Computed values

Task: estimate the rev-vdW-DF2 result for the reaction Ru(acac)* → Ru* + acac* on Ru(10-11) (acac: acetylacetonate) (remark: the barrier may be too low, as DFT didn't follow the whole path).
Answer: length of the breaking Ru-O bond in the transition state 3.27 Å, rigid-slab imaginary frequency at the first-order saddle point, given as a positive number 89 cm^-1, net adsorbate charge at the transition state from Bader analysis -1.10 e and zero-point energy contribution to the forward activation barrier -0.04 eV